Q: What does r2SCAN meta-GGA give for a Pt substitutional on Pd in PdAgZn₂ (Fm-3m) (1 in 8)?
A: The density of states N(E) averaged over approximately E_F ± 0.4 eV is 0.292 states/eV per atom.

Q: What does DFT (PBEsol) give for B2 PdCu (Pm-3m)?
A: The density of states N(E) averaged over approximately E_F ± 0.4 eV is 1.122 states/eV per atom.